Simulation summary

amorphous Si$_{0.94}$La$_{0.06}$O$_x$ | r2SCAN+rVV10 (remark: a learned potential made the glass) | mass per unit volume: 2.410 g/cm³ | E: 63.8 GPa | mean coordination of the cations: 4.06 | mean bond length ⟨d⟩: 1.672 Å | E$_{form}$: -3.01 eV per atom
amorphous germanium-silicon-antimony-sulfur (20 at.% Ge, 10 at.% Si, 40 at.% Sb and 30 at.% S) | r2SCAN+rVV10 (remark: a learned potential made the glass) | mass per unit volume: 4.445 g/cm³ | E: 30.0 GPa | ⟨CN⟩: 3.04 | mean bond length ⟨d⟩: 2.544 Å | E$_{form}$: -0.140 eV per atom